DFT results

* Ge3Te2Se in P3m1, No. 156: r²SCAN+rVV10 and r²SCAN wavenumber of the most intense infrared band 95 cm^-1, band strength A of the most intense IR absorption 3898 km/mol, total IR intensity 4668 km/mol, highest polar longitudinal optical phonon frequency 193 cm^-1
* C3H3LiMnO6 in P213: r²SCAN+U+rVV10 and HSE06 wavenumber of the most intense infrared band 1607 cm^-1, band strength A of the most intense IR absorption 2399 km/mol, total IR intensity 7026 km/mol, highest polar longitudinal optical phonon frequency 2920 cm^-1
* Co2O5P in C2/c, No. 15: r²SCAN+U and HSE06 wavenumber of the most intense infrared band 552 cm^-1, band strength A of the most intense IR absorption 1927 km/mol, total IR intensity 8889 km/mol, highest polar longitudinal optical phonon frequency 1138 cm^-1
* olivine FePO4 in Pnma: r²SCAN+U and HSE06 wavenumber of the most intense infrared band 1084 cm^-1, band strength A of the most intense IR absorption 1503 km/mol, total IR intensity 5860 km/mol, highest polar longitudinal optical phonon frequency 1242 cm^-1
* ZrMgO3 in R3c, No. 161: r2SCAN wavenumber of the most intense infrared band 401 cm^-1, band strength A of the most intense IR absorption 1038 km/mol, total IR intensity 5338 km/mol, highest polar longitudinal optical phonon frequency 757 cm^-1
* DyNa3Cl6 in P21/c, No. 14: r²SCAN+rVV10 and r²SCAN wavenumber of the most intense infrared band 231 cm^-1, band strength A of the most intense IR absorption 155 km/mol, total IR intensity 1504 km/mol, highest polar longitudinal optical phonon frequency 300 cm^-1
* AlCuTe2 in Pm, No. 6: r²SCAN+rVV10 and r²SCAN wavenumber of the most intense infrared band 258 cm^-1, band strength A of the most intense IR absorption 328 km/mol, total IR intensity 766 km/mol, highest polar longitudinal optical phonon frequency 356 cm^-1
* alpha-VO5S in P4/n, No. 85: r²SCAN+U+rVV10 and HSE06 wavenumber of the most intense infrared band 1085 cm^-1, band strength A of the most intense IR absorption 3367 km/mol, total IR intensity 6269 km/mol, highest polar longitudinal optical phonon frequency 1248 cm^-1
* Zr3La4O12 in P-1, No. 2: r2SCAN wavenumber of the most intense infrared band 284 cm^-1, band strength A of the most intense IR absorption 2981 km/mol, total IR intensity 21353 km/mol, highest polar longitudinal optical phonon frequency 678 cm^-1
* Ti2Ru3Sb2 in R3m: r2SCAN wavenumber of the most intense infrared band 231 cm^-1, band strength A of the most intense IR absorption 3393 km/mol, total IR intensity 7524 km/mol, highest polar longitudinal optical phonon frequency 308 cm^-1
* WCoGdNaO6 in P21, No. 4: r²SCAN+U and HSE06 wavenumber of the most intense infrared band 357 cm^-1, band strength A of the most intense IR absorption 974 km/mol, total IR intensity 9513 km/mol, highest polar longitudinal optical phonon frequency 886 cm^-1
* AgBaAsS3 in C2/m, No. 12: r²SCAN+rVV10 and r²SCAN wavenumber of the most intense infrared band 397 cm^-1, band strength A of the most intense IR absorption 402 km/mol, total IR intensity 1731 km/mol, highest polar longitudinal optical phonon frequency 426 cm^-1